Calculated properties

At the r²SCAN+rVV10 level, monoclinic FeCN₃H₆S₂ in No. 15 shows a largest site-resolved magnetic moment of 3.29 Bohr magnetons, a μ_0M_s of 0.00 T and an energy gain of the FM state over the most stable alternative spin configuration of -567 meV per magnetic atom.
According to r²SCAN, orthorhombic Cu₃YGe₂ in No. 59 has a ΔHf of -0.41 eV/atom.